Compound	Space group	System	Functional	Remark	Result
orthorhombic Ba$_{2}$Pb	Pnma, #62	in the Ba$_{2}$Sn lattice	revPBE+D3(BJ)	-	calculated bandgap energy 0.00 eV
cubic CuAl$_{2}$ (copper dialuminide)	Fm$\bar{3}$m, #225	in the PtAl$_{2}$ lattice	DFT (PBE)	-	density of states N(E) averaged over approximately E$_{F}$ ± 0.2 eV 0.312 states/eV per atom; average band velocity magnitude at E$_{F}$ 10.90 10⁵ m/s
cubic Pd (palladium)	Im$\bar{3}$m, #229	-	LDA (VWN)	doubtful: it includes the strain energy of another functional's geometry	total energy with respect to the face-centered cubic phase 60.99 meV per atom
cubic Cs$_{2}$CuF$_{6}$	Fm$\bar{3}$m, #225	(001) biaxial strain, ε = -3%	PW91	-	net magnetization 0.11 μB per atom